Simulation summary

r²SCAN run on Si2Ti [#70], freestanding 1.24-nm-thick (111)-oriented thin film, a < b < c setting, 20 atomic layers, Si-terminated on both faces with the cut 0.28 Å above the next Si layer, ordered O adlayer of 4.4 atoms/nm² on the top face, 300 K, current along [10-1] (remark: not checked against measurements; partly reconstructed from the ideal cut; for the clean film: partly reconstructed from the ideal cut) finished: ballistic conductance normalised by that of the bare film for the same transport direction = 0.931
HSE06 ΔSCF on r²SCAN+rVV10 geometries run on monoclinic HfO2(-111) hydroxylated to 2.3 bridged and 2.3 terminal OH groups/nm², Ge atom (bonded to 4 Cl, and to 2 O of the surface) of intact adsorbed GeCl4, θ = 0.76 nm⁻² (remark: its lab check passed, but had no case like this; a 3p hole stands in for the 3d one; at best metastable, as a reacted form is lower) finished: EB(Ge 3d5/2) (adsorbate-free surface E_vac = 0, calibrated to one experimental line) = 37.02 eV
r²SCAN run on interstitial H in amorphous In-W oxide (In:W = 5:1), charge -1, with H bonded to In at 1.78 Å, In at 2.23 Å, and 2.49 Å from the nearest O (remark: a learned potential made the glass; this method's wavenumbers just missed their lab check) finished: maximum harmonic vibrational wavenumber of H = 1667 cm⁻¹, net charge on H by Bader partitioning = -0.46 e
HSE06 run on near-interface V_O–H complex for Al-doped HfO2/SiO2 on Si(001), 0.5 Å into the amorphous SiO2 from interface 2, the first interface of SiO2 with HfO2 (remark: one site in one model; one charge is only metastable; the passivant doesn't stay bonded at the defect; this method missed its lab check) finished: defect level (0/-1) above EV of silicon = -0.61 eV
r²SCAN+rVV10 run on (2×1) Si0.5Ge0.5(100) with one chlorine atom chemisorbed on each atom of the surface dimers, etch step (*Si)GeCl3 + *Si-Cl → *Si-*Si + GeCl4(g), where the two that stay were already bonded before the step (GeCl4 leaving, with a neighbour's Cl; once the site has reacted with 2 HCl), initial d(Ge-Cl) = 2.15, 2.15, 2.15 Å and d(Ge-Si) = 2.43 Å at the reacting Ge, 2.43 Å bond broken, cell area 1.22 nm² (remark: includes the strain of a crowded layer; one random arrangement of the alloy) finished: Ge-Cl distance at the transition state (a bond that the reaction forms) = 2.41 Å, scissile Si–Cl bond length in the transition structure = 2.24 Å, scissile Ge–Si bond length in the transition structure = 4.09 Å
HISS + transition-state theory with r²SCAN prefactors run on amorphous indium gallium zinc oxide (In:Ga:Zn = 5:1:6 in atomic ratio) with interstitial fluorine, averaged across sites (remark: a learned potential made the glass; not checked against measurements; a lower hop is often missed; one hop doesn't show how mobile it is) finished: lg of the lowest-barrier F migration-hop rate in s⁻¹, charge -1, at 100 °C = -0.4, lg of the lowest-barrier F migration-hop rate in s⁻¹, charge -1, at 250 °C = 3.5, lg of the lowest-barrier F migration-hop rate in s⁻¹, charge -1, at 400 °C = 5.6
harmonic transition-state theory on r²SCAN+rVV10//rev-vdW-DF2 run on the reaction Si3H8* → SiH3SiH2SiH2* + H* on Si-terminated TaSi2(10-12) precovered with 7.9 CH3O per nm², 1.53 nm² cell (remark: the same calculation in rev-vdW-DF2 missed its lab check on clean surfaces' barriers; the surface itself rearranges; the layer rearranges into a lower form than its reference; an adsorbed state may be short-lived; it may split as it lands; the layer has a lower arrangement that the search missed; counts from the reactant's rearranged layer; the top may be too high, as its layer is in a higher form than the reactant's; the search may have missed a lower arrangement of the layer; may include a further rebuilding of the surface; getting through the layer probably has a higher barrier) finished: log10(kf/s⁻¹) at 200 °C = 0.7, log10(kf/s⁻¹) at 300 °C = 2.4, log10(kf/s⁻¹) at 400 °C = 3.6
r²SCAN run on interstitial O near the interface of HfO2 on Si(001), 0.9 Å into the Si from interface 2, the lower (001) face of Si against HfO2, bonded to 2 Si at charge 0, bonded to 2 Si at charge -2 (remark: one site in one model; its rebonding leaves an atom further out short of a bond; the defect moves or rebonds away from this site; the same calculation in HSE06 missed its lab check) finished: U_eff (q = -1) = -3.64 eV
binary-encounter-Bethe (BEB) theory on G0W0 levels//ωB97X-D3(BJ) run on gaseous CHF2I, name: difluoroiodomethane (remark: not checked against measurements) finished: Maxwellian electron-impact ionization rate coefficient at Te = 2 eV = 2.7e-16 m³/s, Maxwellian electron-impact ionization rate coefficient at Te = 3 eV = 2.1e-15 m³/s, Maxwellian electron-impact ionization rate coefficient at Te = 5 eV = 1.3e-14 m³/s, Maxwellian electron-impact ionization rate coefficient at Te = 10 eV = 6.5e-14 m³/s
PBEsol run on ferroelectric orthorhombic Hf0.5Zr0.5O2 (space group Pca21) with 3.12% of the anion sites occupied by N and 3.12% by F, unstressed, a single quasi-random Hf16Zr16O60N2F2 supercell, uniform P reversal in which polar and spacer layers trade places (remark: the same calculation in r2SCAN+rVV10 missed its lab check; real films switch at far lower fields) finished: intrinsic coercive field for forward switching, from the steepest slope of the energy path = 14.7 MV/cm, ideal coercive field from the steepest point of the switching energy profile, backward = 7.3 MV/cm
RPBE//r²SCAN+rVV10 run on amorphous Si3N4 with 4.3 NH2 and 4.3 NH per nm², etch step (*N)2(*NH)Si(NH2) + HF(g) + NH3(g) → (*N)2SiF(NH2)···*NH2 + NH3(g) (HF adding across the Si-N back bond (to *NH), with NH3 as the proton's relay), at the Si that starts bonded to N at 1.71, N at 1.71, N at 1.81 and N at 1.85 Å, 1.16 nm² cell (remark: not checked against measurements; a proton is already shared or passed in the adsorbed state; one patch of a glass that a learned potential made; one site of one small amorphous model; the surface is metastable, as it has a lower form) finished: ΔE_ads of the co-adsorbed reactant pair (negative if favorable) = -0.68 eV
HSE06 on r²SCAN geometries run on amorphous In-Ga oxide (In:Ga = 1:5), Ga atom (bonded to 5 O; 3.77 Å from the defect) at an O vacancy holding two H (charge +2; as one H on metal and a hydroxyl; the missing O was bonded to 1 In and 2 Ga; nearest metals Ga at 1.8 Å, Ga at 1.9 Å, In at 2.3 Å, Ga at 3.1 Å and Ga at 3.3 Å) (remark: such values missed their lab check; a learned potential made the glass) finished: ⁷¹Ga quadrupole coupling C_Q (eQV_zz/h) = -12.6 MHz